formula  symmetry  case  method  remark  result
ZrPt6Si6  P6/mmm  at 10 GPa  SCAN  doubtful  average DOS within approximately ±0.4 eV of the Fermi level 0.415 states/eV per atom
Si11C  Pm  -  SCAN  -  average DOS within approximately ±0.4 eV of the Fermi level 0.042 states/eV per atom
CuRhCo6Ta4  Cm  under an applied pressure of 4.5 GPa  GGA-PBEsol  -  average DOS within approximately ±0.4 eV of the Fermi level 1.252 states/eV per atom; electron spin polarization in an energy window around EF -7.45 %; largest atomic spin magnetic moment 0.827 μB
Ti2RuHfO8  P2  lattice fixed to that of HfZrTi2O8  GGA-PBEsol  doubtful  average DOS within approximately ±0.4 eV of the Fermi level 0.300 states/eV per atom
Fe5MnSe6  P-3m1  biaxially strained by +1.2% in the (0001) plane  DFT-LDA  -  average DOS within approximately ±0.4 eV of the Fermi level 1.116 states/eV per atom; electron spin polarization in an energy window around EF -4.72 %; largest atomic spin magnetic moment 2.585 μB; average in-plane stress (tensile positive) 2.600 GPa
MnCuSb  I-4m2  -  GGA-PBE  doubtful: the average over energy may be far from the value at the Fermi level itself, and can even change the other way  average DOS within approximately ±0.4 eV of the Fermi level 0.368 states/eV per atom
MnCdPI  Cm  biaxially strained by +1% in the (001) plane  GGA-PBEsol  -  average DOS within approximately ±0.4 eV of the Fermi level 0.414 states/eV per atom; largest atomic spin magnetic moment 3.170 μB; strain energy 0.581 meV per atom; average in-plane stress (tensile positive) 0.382 GPa
Mo2VN3  P-6m2  lattice fixed to that of TiMo2N3  GGA-PBEsol  -  average DOS within approximately ±0.4 eV of the Fermi level 0.514 states/eV per atom
VO2  Pmc21  -  DFT-LDA  not the ground state; doubtful: the cell's symmetry or starting geometry may have kept it from a lower structure  average DOS within approximately ±0.4 eV of the Fermi level 0.888 states/eV per atom; largest atomic spin magnetic moment 0.578 μB
NbTiN2  C2/m  biaxially strained by -2% in the (001) plane  GGA-PBEsol  -  average DOS within approximately ±0.4 eV of the Fermi level 0.420 states/eV per atom; strain energy 14.12 meV per atom; average in-plane stress (tensile positive) -11.41 GPa
Ru6Ta5Ti  P2/m  under an applied pressure of 3 GPa  GGA-PBE  -  average DOS within approximately ±0.4 eV of the Fermi level 0.618 states/eV per atom
Ga10Ni2ScY  Pmmm  -  DFT-LDA  -  average DOS within approximately ±0.4 eV of the Fermi level 0.362 states/eV per atom